According to HSE06, a chlorine-for-selenium substitution in stannite-type Cu₂ZnSnSe₄ (1 of 16 replaced) has a calculated gap between filled and empty levels of 0.000 eV.
At the GGA-PBEsol level, an indium-for-cadmium substitution (site 1 of 2) in ordered Cd₀.₇₅Hg₀.₂₅Se₀.₅Te₀.₅ (Amm2) (dopant: In, 8.33%) shows a calculated gap between filled and empty levels of 0.000 eV.
At the GGA-PBEsol level, a phosphorus-for-magnesium substitution in wurtzite MgTe (P6₃mc) (1 of 24 replaced) shows a calculated gap between filled and empty levels of 0.502 eV.
According to r2SCAN+rVV10, a tungsten-for-cadmium substitution in chalcopyrite CdSnAs₂ (I-42d) (1 of 8 replaced) has a calculated gap between filled and empty levels of 0.000 eV.
According to BEEF-vdW, YWN2 (Pnma) has a calculated gap between filled and empty levels of 0.000 eV.
According to HSE06, neutral hydrogen in an interstitial position in In₂Ga₄P₃As₃ (P-4m2) (cell size N_atoms = 24) has a calculated gap between filled and empty levels of 0.499 eV, a net spin moment of the cell of 1 μB and a largest spin moment on one atom of 0.226 μB.